At the PBEsol level, KIn2F7 (Cmmm, orthorhombic) shows a conduction-band effective mass of 0.47 mₑ. According to r2SCAN+D3(BJ), CoZnI3Br (P1, triclinic) (remark: doubtful) has a conduction-band effective mass of 4.63 mₑ. According to LDA, HgAlSbTe (R3m) has a conduction-band effective mass of 0.04 mₑ. According to MS1, Ti2N2O (I4/mmm, tetragonal) (remark: doubtful) has a conduction-band effective mass of 0.32 mₑ. At the WC level, ordered AlP0.4As0.6 (I-4m2, tetragonal) (remark: doubtful) shows a conduction-band effective mass of 0.32 mₑ. According to PBEsol, CdYAsSe (R3m, rhombohedral) has a conduction-band effective mass of 0.16 mₑ. According to rMS-RPBEl, ordered Ga0.8Al0.2P (R3m, rhombohedral) has a conduction-band effective mass of 0.37 mₑ. According to r2SCAN+D4, ordered Mg0.8Zn0.2O (R3m, rhombohedral) has a conduction-band effective mass of 0.35 mₑ. At the r2SCAN level, AlRhF6 (R-3, rhombohedral) shows a conduction-band effective mass of 4.65 mₑ. At the LDA level, B5P4Sb (Imm2) (remark: doubtful) shows a conduction-band effective mass of 0.29 mₑ. According to r2SCAN, TiPtO4 (I41md, tetragonal) has a conduction-band effective mass of 0.96 mₑ. At the PBEsol level, MnZn3Se4 (P-43m) shows a conduction-band effective mass of 0.13 mₑ. At the PBEsol level, Rb2Au2HfS4 (C222, orthorhombic) shows a conduction-band effective mass of 0.28 mₑ. At the r2SCAN level, NaIrSe2 (R-3m, rhombohedral) shows a conduction-band effective mass of 0.31 mₑ. According to r2SCAN, ZnCd2Al3Bi3Te3 (Cm, monoclinic) has a conduction-band effective mass of 0.03 mₑ. At the r2SCAN level, Zn6SSe4Te (P3m1) shows a conduction-band effective mass of 0.14 mₑ.